Task: estimate the HISS+SOC result for the tetragonal CaBiO₂I (100) surface [I4mm] (slab thickness = 9.9 Å).
Answer: ionization energy 4.77 eV

Q: What does hybrid DFT (HSE06) give for a (001) film of RbNaCdO2 (about 7 Å thick (on the ordered crystal's own axes), with K for the outermost Rb)?
A: The ionization energy is 4.65 eV.

Q: What does hybrid DFT (HSE06) give for the (101) surface of scheelite-type LuVO4 [I41/a] (4.5 Å film)?
A: The ionization energy is 8.07 eV.

Q: What does DFT (r2SCAN) give for the (11-20) surface of NiAs-type BaO [P63/mmc] (11.2 Å film)?
A: The ionization energy is 2.06 eV.
When BaO (Fm-3m) is measured, the ionisation energy is 5 eV (photoemission threshold).